Calculated properties

SG4 gives CuGa4InTe8 (space group No. 111) a calculated smallest direct gap of 0.277 eV.
r²SCAN-L predicts that AlInN2 (space group No. 26) (-2.4% biaxial strain in (010), no Poisson relaxation) has a calculated smallest direct gap of 1.692 eV. Experiment gives Al0.5In0.5N (alloy, wurtzite, P63mc) an optical gap of 2.56 eV (film, sputtered on sapphire, degenerate n-type 10^20-10^21 cm-3, Burstein-Moss shifted).
SCAN0 gives Si5Sn (space group No. 119) (4.5 GPa) a calculated smallest direct gap of 1.684 eV.
rVV10 predicts that BeBrI3Zn (space group No. 1) has a calculated smallest direct gap of 2.989 eV.